Simulation summary

We ran r²SCAN on a substitutional Co impurity (Co_{Re}) in Re (P6₃/mmc, hexagonal) and found that its Bader charge of Co is -0.11 e, its magnetic moment of Co is 0.0 μB, its relaxation volume is -4.2 Å³ and its shortest Co-Re distance is 2.69 Å.

When AlCl₃F on the Al-terminated (100) surface of RuAl is calculated with RPBE//rev-vdW-DF2 (remark: the same calculation in rev-vdW-DF2 missed its lab check), the formation energy (against Al(s), HCl(g), HF(g) and H2(g)) is -6.60 eV.

When a surface Nb atom (bonded to 14 Nb; 2.2 Å below the surface's top heavy atom; one of 16 alike) of clean Nb(110) is calculated with PBEsol ΔSCF on r2SCAN+rVV10 geometries (remark: its lab check passed, but had no case like this), the core-level Nb 3d5/2 binding energy (from the Fermi level, calibrated to one measured line) is 202.35 eV and the core-level Nb 3d5/2 binding-energy shift (relative to the substrate's own line) is 0.08 eV.

When Cl substituting for Co at the coincidence interface of B20 CoSi(001) with Ta-terminated WC-type TaN(0001) (area per solute 1.54 nm², supercell with 8:21 surface cells, rotation angle 0°, in-plane strains in TaN of -0.5% and -1.5%) is calculated with GGA-PBEsol (remark: the same calculation in r2SCAN missed its lab check; an idealized interface, with no sites tried inside the TaN; the interface was relaxed in a higher electronic state; the conductor would break within itself first), the Rice-Wang change in the work of separation per solute atom (negative if embrittling) (solute on the TaN fracture surface) is -5.71 eV.

We ran optB88-vdW//rev-vdW-DF2 on atomic hydrogen adsorbed on the Mo(110) surface at a cyclopentadienyl precoverage of 2.3 nm⁻² (surface cell area 1.75 nm²) (remark: the same calculation in rev-vdW-DF2 missed its lab check on clean surfaces; the clean surface's cell may differ in width) and found that its change in adsorption energy from the clean surface (positive if weaker) is 0.01 eV.

When an In atom (neighbours O at 2.09, 2.09, 2.16, 2.24, 2.24 and 2.29 Å; nearest metal Ga at 3.02 Å; 4.97 Å from the defect) at an O vacancy holding one H (charge 0; as H on metal; the missing O was bonded to 1 Ga and 2 Zn; nearest metals Ga at 1.7 Å, Zn at 1.8 Å, Zn at 2.2 Å, Zn at 2.6 Å and Ga at 3.2 Å) in a-InGaZnO (In:Ga:Zn = 1:3:6) is calculated with r²SCAN (remark: not checked against measurements; a learned potential made the glass; this method's Ga and In couplings were 30 to 70% too small in two measured radicals; the isotropic part lacks core polarization; this form is never the stable one in HSE06), the isotropic ¹¹⁵In hyperfine coupling is 101 MHz, the principal ¹¹⁵In hyperfine value (smallest in size) is 99.0 MHz, the principal ¹¹⁵In hyperfine value (middle in size) is 99.0 MHz and the principal ¹¹⁵In hyperfine value (largest in size) is 107 MHz.

We ran r2SCAN+rVV10 on a free-standing (100) film of 3 cation layers cut from antipolar orthorhombic (Pbca) Hf0.5Zr0.5O2 (indexed on a 10.0 × 5.2 × 5.1 Å cell, Hf and Zr in alternate planes, bare) (remark: not checked against measurements; it may have no barrier to the lower form; only metastable) and found that its mean cation Bader charge in cation layer 1 (counted from the face with the higher vacuum level) is 2.55 e, its mean cation Bader charge in cation layer 2 (counted from the face with the higher vacuum level) is 2.65 e and its mean cation Bader charge in cation layer 3 (counted from the face with the higher vacuum level) is 2.57 e.

When the reaction Hf(NMe2)4 → C8H23HfN4* + H* (by C-H scission; Hf(NMe2)4 = tetrakis(dimethylamido)hafnium) at a full inhibitor layer of 1,2,4-triazole (bound by triazole → C2H3N3*; 2.7 per nm²), less one molecule per cell, on clean W(110) (1.48 nm² supercell, gas pressure 10 Pa) is calculated with transition-state theory on optB88-vdW//r2SCAN+rVV10 (remark: not checked against measurements; with estimated vibrations), the Arrhenius activation energy of the reaction from the adsorbed state (250 °C) is 0.93 eV, the log10 of the rate constant of the reaction from the adsorbed state in s⁻¹ (250 °C) is 4.2, the log10 of the reverse rate constant in s⁻¹ (250 °C) is 0.4 and the log10 of the reaction probability per collision (250 °C) is -1.4.